otherwise bare GaN(11-20) surface, reaction N2H4(g) + H* → N2H3* + H2(g) (exchange with a surface group; the molecule's H atom bonds to the surface group's H atom, and the rest of the molecule stays on the surface) at a surface Ga atom, computational cell spanning 1.14 nm^2 | transition-state theory on rev-vdW-DF2//r2SCAN+rVV10 (remark: not checked against measurements) | log10 reaction rate (s⁻¹ per free site, from the gas, 1 Torr, 700 °C) 2.8 | log10 reaction rate (s⁻¹ per free site, from the gas, 1 Torr, 900 °C) 2.6 | log10 reaction rate (s⁻¹ per free site, from the gas, 1 Torr, 1100 °C) 2.5 | log10 of the first-order rate constant in s⁻¹ for barrier crossing from the adsorbed state at 700 °C 5.3 | log10 of the first-order rate constant in s⁻¹ for barrier crossing from the adsorbed state at 900 °C 6.6 | log10 of the first-order rate constant in s⁻¹ for barrier crossing from the adsorbed state at 1100 °C 7.5
the reaction Ti(N(CH3)2)2Cl2* → Ti(N(CH3)2)Cl2* + N(CH3)2* on Si/Ti-terminated Ti5Si3(0001) | optB88-vdW//rev-vdW-DF2 (remark: the same calculation in rev-vdW-DF2 missed its lab check; the program warned about an electronic state; the barrier may be far too high, as the path may not begin at the reactant's lowest pose; it probably has a faster way to split) | activation barrier relative to the adsorbed reactant 0.61 eV | transition-state energy relative to the gas-phase reactant -2.84 eV
2×1-reconstructed Si(100) slab with both atoms of every dimer singly F-terminated, Zr atom (in C8H24N4Zr; bonded to 4 N, and to 2 F of the surface) of reacted Zr(NMe2)4 (split into C4H12F2N2Zr (with F2 from the slab, with no bond to the surface) and 2 × C2H6N (on Si)), at a coverage of 0.85/nm² | r2SCAN ΔSCF on r2SCAN+rVV10 geometries (remark: not checked against measurements; other products may be lower; less sure for a transition metal in a compound) | core-level Zr 3d5/2 binding-energy shift relative to Zr bonded to 4 N in gaseous Zr(NMe2)4 1.50 eV | initial-state part of the Zr 3d5/2 shift (relative to Zr bonded to 4 N in gaseous Zr(NMe2)4) 2.30 eV | final-state (screening) part of the Zr 3d5/2 shift (relative to Zr bonded to 4 N in gaseous Zr(NMe2)4) -0.80 eV
polar orthorhombic (Pca21) ZrO2 with Al on 3.12% of the cation sites and Cl on 1.56% of the anion sites, stress-free, one quasi-random Zr31AlO63Cl cell, uniform polarization reversal with the polar and spacer layers swapping roles | PBEsol (remark: not checked against measurements) | ΔEsw (switching barrier) 37.2 meV per formula unit | energy of the switched state relative to the initial state, with the dopant sites unchanged 21.9 meV per formula unit | Psp (half the switching charge along c) 47.7 μC/cm2
titanium disilicide (TiSi2) (Fddd), freestanding 1.24-nm-thick (111)-oriented thin film, axes labelled so that a is shortest and c longest, 20-layer slab, both surfaces Si-terminated, cut plane 0.28 Å above the next Si layer, 4.4 O atoms/nm² in an ordered overlayer on the upper surface, T = 300 K, transport along [1-10] | PBEsol on rescaled r2SCAN geometries (remark: not checked against measurements; partly reconstructed from the ideal cut; for the clean film: partly reconstructed from the ideal cut) | ballistic conductance normalized to the clean-film value in the same crystallographic direction 0.940
unpassivated germanium (100) in the p(2×2) tilted-dimer structure, C atom (in C6H18N3Zr; bonded to 3 H and N; C-N 1.47 Å) of the adsorbed product of the step Zr(NMe2)4 → Zr(NMe2)3* + NMe2*, at a coverage of 0.78/nm² | r2SCAN+rVV10 (remark: the product may have lower forms) | bond distance R(C–H) 1.10 Å | vertical position with respect to the top non-H surface atom prior to adsorption 1.1 Å
(0001) surface of β-Si3N4 bearing 6.0 NH2 and 6.0 NH per square nanometer, band of the antisymmetric N-H stretch of NH2 bonded to Hf (3 modes per cell) at the reacting site before the step N-H* + N-Hf(NH2)3* → (N)2Hf(NH2)2* + NH3 (earlier: HfCl4 binds at N-H and loses Cl as HCl, then NH3 replaces the grafted group's Cl with NH2, releasing HCl (three times)), slab model with a cell area of 1.5 nm² | PBEsol (remark: not checked against measurements) | per-cell infrared absorption intensity for light polarized normal to the surface 0.2 km/mol
bixbyite indium oxide, O_i-Ga_In pair, charge +1, spin 1/2, on the In site with 6 O at a mean 2.19 Å, about C1 symmetry, nucleus: In with 5 O at 2.07 to 2.20 Å, 2.96 Å from the atom with the most spin | HSE06 (remark: the isotropic part lacks core polarization) | A(¹¹⁵In) principal value (smallest in magnitude) -3.98 MHz | principal ¹¹⁵In hyperfine coupling constant of intermediate magnitude -11.5 MHz | largest-magnitude principal value of the ¹¹⁵In hyperfine tensor -12.3 MHz
tantalum carbide (TaC) (Fm-3m), freestanding 0.39-nm-thick (111)-oriented thin film, 3-layer slab, Ta-terminated on both sides | PBEsol + non-self-consistent spin-orbit coupling on rescaled r2SCAN geometries | density of states at the Fermi level 0.803 states/(eV atom)
one Pt adatom at the triangular-microfaceted B step of the Rh(111) surface | r2SCAN+rVV10 (remark: this method missed its lab check on metal adatoms; the slab's magnetism may be an artefact) | step-foot adsorption energy, E_ads = E(slab+atom) − E(slab) − E(atom) -5.953 eV
a single Sn adatom on bare RuAl(110), unreacted with the surface | r2SCAN+rVV10 (remark: this method missed its lab check; the program warned about an electronic state; the slab's magnetism may be an artefact) | binding energy relative to the free atom (positive = bound) 4.65 eV
gas-phase dissociation SeCl(NEt2)⁺ → SeCl + NEt2⁺ (rearranged) | ωB97M-V//ωB97X-D3(BJ) (remark: not checked against measurements; the ion is at best metastable) | 0 K dissociation energy -0.59 eV
fluorinated (-111) surface of monoclinic HfO2 with 18.3 F atoms per nm², O atom (bonded to 2 H, and to Hf of the surface; donating an H bond to F) of intact adsorbed H2O, at a coverage of 0.76/nm² | PBEsol ΔSCF on r2SCAN+rVV10 geometries (remark: not checked against measurements; the surface is metastable, as it has a lower form; a bond of the surface opens) | O 1s core-level shift with respect to O bound to 2 H atoms in gaseous H2O 0.81 eV
alpha-AlF3(11-20), reaction Al* + F* + HI(g) → AlI* + HF(g) at a top Al atom (originally bonded to 5 F), in-plane supercell area: 1.39 nm2 | r2SCAN+rVV10 (remark: not checked against measurements) | reaction energy of ligand uptake 0.36 eV
GaSb (F-43m), recoiling Sb atom, bonded to 4 Ga, 144-atom cell at 0 K, kicked about 3° off [-1-1-1], 3° from pointing at a bonded neighbour, on a line that passes 0.1 Å from the Ga atom 2.6 Å ahead, one trajectory after a recoil of 8.29 eV | RPBE on r2SCAN geometries (remark: not checked against measurements) | maximum potential energy along the trajectory relative to the perfect crystal 5.72 eV
amorphous As2Se3, reaction As-As + H2 → As-H + H-As of one molecule with one As-As bond, at one 2.54 Å bond picked for a low product, with the attacked As bonded to 2 Se and 1 As, and the leaving As to 2 Se and 1 As at angles of 84° and 114° to the bond | rev-vdW-DF2 on r2SCAN+rVV10 geometries (remark: not checked against measurements; a learned potential made the glass) | reactant complex energy with respect to the isolated molecule and the empty glass 0.05 eV